When the Li + As system (two neutral atoms in free space) (energies in the center-of-mass system, classical scattering by the repulsive branch of the lowest state identified) is calculated with scalar-relativistic MP2 (remark: not checked against measurements), the momentum-transfer cross section (at 100 eV) is 1.69 Å², the momentum-transfer cross section (at 300 eV) is 0.872 Å², the momentum-transfer cross section (at 1000 eV) is 0.345 Å² and the momentum-transfer cross section (at 3000 eV) is 0.130 Å².
We ran scalar-relativistic MP2 on the N + Zn system (two neutral atoms in free space) (energies in the center-of-mass system, classical scattering by the repulsive branch of the lowest state identified) (remark: not checked against measurements; less sure, as one determinant describes the pair poorly) and found that its momentum-transfer cross section (at 100 eV) is 2.14 Å², its momentum-transfer cross section (at 300 eV) is 1.19 Å², its momentum-transfer cross section (at 1000 eV) is 0.580 Å² and its momentum-transfer cross section (at 3000 eV) is 0.250 Å².
When an isolated pair of neutral Na and Zn atoms (lowest electronic state found, classical scattering by the repulsive part of the potential, by centre-of-mass energy) is calculated with scalar-relativistic PBE0 (remark: not checked against measurements), the momentum-transfer cross section (at 100 eV) is 2.79 Å², the momentum-transfer cross section (at 300 eV) is 1.64 Å², the momentum-transfer cross section (at 1000 eV) is 0.773 Å² and the momentum-transfer cross section (at 3000 eV) is 0.354 Å².
We ran scalar-relativistic LDA on the He + Mg system (two neutral atoms in free space) (energies in the center-of-mass system, classical scattering by the repulsive branch of the lowest state identified) (remark: not checked against measurements) and found that its momentum-transfer cross section (at 100 eV) is 1.06 Å², its momentum-transfer cross section (at 300 eV) is 0.404 Å², its momentum-transfer cross section (at 1000 eV) is 0.122 Å² and its momentum-transfer cross section (at 3000 eV) is 0.0346 Å².